Calculated properties

| Crystal | Space group | Functional | Calculated minimum direct band gap [eV] |
|---|---|---|---|
| SrIn2I4 | C2/m | HSE06 | 2.997 |